Computed values

According to DFT (PBEsol), the OSb$_{2}$Sr$_{4}$(100) surface in I4mm (film thickness 7.4 Å) has a specific surface energy of 0.8 J m-2.
According to PET-OMat-S (machine-learned potential), the Cd$_{5}$Se$_{4}$Te(100) surface in I$\bar{4}$ (film thickness 4.9 Å) has a specific surface energy of 0.4 J m-2.
At the DFT (PBEsol) level, the (100) surface of LaPt2ZnSi in P4/nmm (8.4 Å film) shows a specific surface energy of 1.2 J m-2.
At the HSE06 hybrid DFT level, the CrLi$_{2}$NaO$_{4}$(100) surface in I$\bar{4}$2m (film thickness 10.0 Å) (remark: doubtful: it includes the strain energy of another functional's geometry) shows a specific surface energy of 0.6 J m-2.
According to HSE06 hybrid DFT, the PtTa$_{8}$(100) surface in I4/mmm (film thickness 4.8 Å) (remark: doubtful: it includes the strain energy of another functional's geometry) has a specific surface energy of 3.3 J m-2.
At the DFT (PBEsol) level, the NbPRu(001) surface in Pnma (film thickness 10.7 Å) shows a specific surface energy of 2.9 J m-2.
According to mBEEF, the Ca$_{2}$IrSr(001) surface in Cmcm (film thickness 18.4 Å) (remark: doubtful: it includes the strain energy of another functional's geometry) has a specific surface energy of 0.4 J m-2.
According to r2SCAN meta-GGA, the Fe$_{4}$Ni$_{5}$Pd$_{4}$(100) surface in I4/m (film thickness 4.7 Å) (remark: doubtful: it includes the strain energy of another functional's geometry) has a specific surface energy of 2.1 J m-2.
At the PET-OMAD-S (machine-learned potential) level, the AgBiCl$_{6}$Cs$_{2}$(100) surface in I4/m (film thickness 15.1 Å) shows a specific surface energy of 0.2 J m-2.
According to vdW-DF3-opt1, the (110) surface of La2NSeF in C2/m (11.4 Å film) (remark: doubtful: it includes the strain energy of another functional's geometry) has a specific surface energy of 1.0 J m-2.
At the r2SCAN meta-GGA level, the Ge$_{2}$NiPd(010) surface in P2$_{1}$/m (film thickness 5.3 Å) shows a specific surface energy of 1.3 J m-2.
At the MACE-MPA-0 (machine-learned potential) level, the (110) surface of Y4HfRh5 in P4/mmm (9.4 Å film) shows a specific surface energy of 1.1 J m-2.